Computed values

r²SCAN+rVV10 predicts that Y4As3Te (No. 194) has a ħω_p (intraband, unscreened) of 2.81 eV, a minimum principal-axis bare plasma energy ħω_p,min of 1.20 eV, a lowest plasmon energy ħω_pl of 16.30 eV, a threshold photon energy ħω_ib for interband absorption of 0.46 eV, a solar absorptance of an opaque sample of 64 % and a visible light transmittance of a 10 nm film of 49 %.

DFT-r2SCAN gives Eu4N2HBr (R-3m) a ħω_p of 0.98 eV, an rms electron group velocity at EF of 0.96 ×10⁵ m/s, a product of resistivity and mean free path of 67.5 ×10⁻¹⁶ Ω m², a minimum plasma frequency of 0.38 eV, a maximum plasma frequency of 1.18 eV and a best-axis ρλ of 50.8 ×10⁻¹⁶ Ω m².